Computed values

MACE-MPA-0 (machine-learned potential) run on InGa4N3Bi2 (space group No. 160) finished: mean atomic volume = 19.4 A^3/atom